First-principles data

tantalum iridium boride Ta7Ir6B8 [P6/m]
functional: r²SCAN
EFG Vzz (Ir): -5.86 ×10²¹ V/m²
EFG asymmetry parameter η at the Ir site: 0.70
abs(CQ) for Ir: 116 MHz
Ir NQR frequency ν_NQR (highest line): 62.4 MHz

rhombohedral strontium orthovanadate (0001) on cubic lead telluride (111)
functional: r2SCAN+rVV10 with HSE06 band edges
remark: this method missed its lab check
barrier height for electrons going from PbTe to Sr3V2O8: 2.00 eV

barium dysprosium protactinium sulfide Ba2DyPaS6 [P21/c]
functional: r2SCAN+rVV10
remark: 4f levels left out
formation energy with SOC: -2.324 eV per atom

Cr2Rh6Pd intermetallic [C2/m]
functional: r2SCAN+SOC
orbital moment per Cr atom for M ∥ [−0.62 0 1]: 0.008 Bohr magnetons
orbital moment per Cr atom for M ∥ [1 0 0.84]: 0.017 Bohr magnetons
orbital moment per Pd atom for M ∥ [1 0 0.84]: 0.025 Bohr magnetons

NiRhPt intermetallic [I4mm]
functional: r²SCAN
EFG Vzz (Pt): 4.23 ×10²¹ V/m²
EFG asymmetry parameter η at the Pt site: 0.00

Ca2Sc2Si2O [I4/mmm], mobile holes (h⁺)
functional: HSE06+SOC
highest power factor normalised by the relaxation time at 300 K: 4.9 ×10¹⁰ W/(m K² s)
highest power factor normalised by the relaxation time at 600 K: 11 ×10¹⁰ W/(m K² s)
highest power factor normalised by the relaxation time at 900 K: 18 ×10¹⁰ W/(m K² s)

LaEu2PdPt2Pb3 [Amm2]
functional: r²SCAN
EFG Vzz (Pt): 35.5 ×10²¹ V/m²
EFG asymmetry parameter η at the Pt site: 0.22

quadruple perovskite DyCu3Fe4O12, at 300 K
functional: r2SCAN+U
lattice heat conductivity: 3.1 W/(m·K)
κph with boundary scattering for 100 nm grains: 2.5 W/(m·K)
thermal diffusivity α (lattice only): 0.97 mm²/s

trigonal titanium disulfide (0001) on tetragonal bismuth oxytelluride (112)
functional: r2SCAN+rVV10 with HSE06 band edges
barrier height for electrons going from Bi2O2Te to TiS2: 0.36 eV

thortveitite (Sc2Si2O7) [C2/m], Co_{Sc} center, in the growth that favours it most
functional: r2SCAN with HSE06 band edges
E_form at the VBM (q = +3): -0.04 eV
E_form at the VBM (q = +1): 0.31 eV

lithium osmium oxide Li5OsO6 [C2/m]
functional: r2SCAN shifted to the HSE06 gap
direct optical absorption coefficient α at λ = 589 nm: 11 per μm

Cu2HfTe2S [C2/m], H_{i} center
functional: HSE06
(0/+) thermodynamic transition level above the valence band edge: 0.21 eV
(0/+) thermodynamic transition level below the conduction band edge: 0.19 eV
(−/0) thermodynamic transition level above the valence band edge: 0.36 eV
(−/0) thermodynamic transition level below the conduction band edge: 0.04 eV

calcium magnesium nitride CaMg2N2 [P-3m1], Ca_{Mg} center, in the growth that favours it most
functional: r2SCAN with HSE06 band edges
E_form at the VBM (q = +1): 0.57 eV
E_form at the VBM (q = 0): 0.79 eV

Ti2CoAs [P21/m]
functional: r2SCAN+SOC
anisotropy constant K: 0.0017 MJ/m³
magneto-crystalline anisotropy energy E_MCA: 0.0006 meV per magnetic atom

calcium silver fluoride CaAg6F12 [P-1]
functional: HSE06
theoretical direct gap Eg^dir: 1.62 eV

TlH2PO3 [Pna21]
functional: r²SCAN
rms vibrational amplitude of Tl in the a direction at 298 K: 0.164 angstrom
√⟨u_b²⟩ of Tl at 298 K: 0.159 angstrom
root mean square atomic displacement (Tl, ∥ c, 298 K): 0.186 angstrom
rms vibrational amplitude of H in the a direction at 298 K: 0.219 angstrom
√⟨u_b²⟩ of H at 298 K: 0.208 angstrom
root mean square atomic displacement (H, ∥ c, 298 K): 0.223 angstrom